Calculated properties

With r2SCAN meta-GGA, we obtain for an O atom (bonded to 2 In and 1 Ga; 1.86 Å from the defect) at interstitial H (charge -1; as a hydroxyl; nearest metals In at 2.4 Å, In at 2.5 Å, Ga at 2.9 Å, Ga at 2.9 Å and In at 3.1 Å) in amorphous oxide with a metal composition of In:Ga:Zn = 4:2:3 (remark: not checked against measurements; a learned potential made the glass; it may ionize in a larger cell; metals trap two of the electrons, and in HSE06 such forms are almost never as stable as charge +1; includes a lasting rearrangement of the glass; without the cell's charged background, about 0.2 eV higher per unit of positive charge; with the core hole its sign may differ) an O 1s binding energy shift in the initial-state approximation, relative to the O mean in the pristine film of -0.28 eV and an initial-state O 1s core-level binding energy shift relative to the same atom in the defect-free structure of 0.34 eV.
With r2SCAN meta-GGA, we obtain for an O atom (bonded to 2 In and 2 Zn; to 2 In and 1 Zn without the defect; 3.65 Å from the defect) at an O vacancy holding one H (charge -1; as H on metal; the missing O was bonded to 4 In; nearest metals Ga at 1.7 Å, In at 1.7 Å, In at 1.8 Å, In at 3.2 Å and Zn at 3.6 Å) in amorphous oxide with a metal composition of In:Ga:Zn = 4:1:1 (remark: not checked against measurements; a learned potential made the glass; it may ionize in a larger cell; metals trap two of the electrons, and in HSE06 such forms are almost never as stable as charge +1; without the cell's charged background, about 0.2 eV higher per unit of positive charge; with the core hole its sign may differ) an O 1s binding energy shift in the initial-state approximation, relative to the O mean in the pristine film of -0.01 eV and an initial-state O 1s core-level binding energy shift relative to the same atom in the defect-free structure of 0.31 eV.
With r2SCAN meta-GGA, we obtain for an O atom (bonded to 2 In and 1 Zn; 1.74 Å from the defect) at interstitial H (charge +1; as a hydroxyl; nearest metals Zn at 2.4 Å, Zn at 2.5 Å, In at 2.6 Å, Ga at 2.9 Å and In at 3.0 Å) in amorphous InGaZnO₄ quenched at 3 K/ps (remark: not checked against measurements; a learned potential made the glass; includes a lasting rearrangement of the glass; without the cell's charged background, about 0.2 eV higher per unit of positive charge; with the core hole its sign may differ) an O 1s binding energy shift in the initial-state approximation, relative to the O mean in the pristine film of 0.24 eV and an initial-state O 1s core-level binding energy shift relative to the same atom in the defect-free structure of 0.68 eV.
Calculations on an O atom (bonded to 2 In, 1 Ga and 1 Zn; 3.86 Å from the defect) at interstitial H (charge -1; as a hydroxyl; nearest metals In at 2.6 Å, In at 2.7 Å, Zn at 2.8 Å, Ga at 2.8 Å and Zn at 3.2 Å) in amorphous oxide with a metal composition of In:Ga:Zn = 2:1:1 with r2SCAN meta-GGA (remark: not checked against measurements; a learned potential made the glass; it may ionize in a larger cell; metals trap two of the electrons, and in HSE06 such forms are almost never as stable as charge +1; without the cell's charged background, about 0.2 eV higher per unit of positive charge; with the core hole its sign may differ) yield an O 1s binding energy shift in the initial-state approximation, relative to the O mean in the pristine film of 0.12 eV and an initial-state O 1s core-level binding energy shift relative to the same atom in the defect-free structure of -0.23 eV.